an O vacancy with 2 Cl added, near the interface between amorphous SiO2 and the amorphous InGaZnO4 beneath it (model 2) (1.2 angstroms inside the InGaZnO4 (amorphous) from interface 1) was studied in HSE06 (remark: one site in one model; includes a wider rearrangement of the stack; this method missed its lab check), where its transition level above valence band of amorphous InGaZnO4 (+2/0) equals 1.27 eV.

S-decorated O vacancy near the interface of amorphous Al2O3 on amorphous InGaZnO4 (0.6 angstroms inside the Al2O3 (amorphous) from interface 1) was studied in HISS (remark: one site in one model; a metastable level in HSE06; the passivant doesn't stay bonded at the defect; includes a wider rearrangement of the stack; the same calculation in HSE06 missed its lab check), where its transition level above valence band of amorphous InGaZnO4 (+3/+2) equals 1.49 eV.